Calculated properties

Ti2CrCoPt2Al2 (Pmmm)
functional: PET-OMat-S (machine-learned potential)
wavenumber of the lowest-lying optical phonon at the Brillouin zone centre (negative if imaginary): 89.44 cm-1

CdHfF6 (P4/mmm), under biaxial strain of -1.5% in the (001) plane
functional: DFT-r2SCAN
strain along the (001) plane normal: 0.369 %